Computed values

[r2SCAN+rVV10] lone molybdenum adatom on a pseudomorphic Pt monolayer film on W(110) (remark: not checked against measurements; a lower route may have been missed; functionals disagree on its spin; the added element's arrangement is assumed): adatom–substrate atom exchange barrier = 0.930 eV
[r2SCAN+rVV10//rev-vdW-DF2] reaction AlH2(hfac)* → AlH(hfac)* + H* on Al-terminated θ-CuAl2(001), hfac: hexafluoroacetylacetonate (remark: this method puts whole depositions too far uphill): surface reaction energy ΔE, each adsorbate in its own cell = 0.11 eV
[r2SCAN+rVV10] clean Cu(111), reaction [C3H7Cl2Si]* + HfCp(NMe2)3 → NMe2* + [C3H7Cl2Si]Hf(C5H5)(NMe2)2* (HfCp(NMe2)3 = (cyclopentadienyl)tris(dimethylamido)hafnium) at a full inhibitor layer of trichloro(propyl)silane (bound by Si(nPr)Cl3 → SiC3H7Cl2* + Cl*; 2.0 per nm²), 1.48 nm² supercell (remark: an unconfirmed saddle): Bader charge of the reacting Cu atom at the transition state = 0.22 e, Bader charge of the reacting Cl atom at the transition state = -0.76 e, Bader charge of the reacting Hf atom at the transition state = 2.30 e, Bader charge of the reacting N atom at the transition state = -1.08 e
[HSE06-D3//r2SCAN+rVV10] PCl3 adsorbed on Si(100)-(2×1), with one OH and one H on each dimer, and every OH on the same side of the row, coverage 0.85 per nm², intact (remark: not checked against measurements; at best metastable, as a reacted form is lower in r2SCAN+rVV10): adsorption energy (negative if bound) = -0.55 eV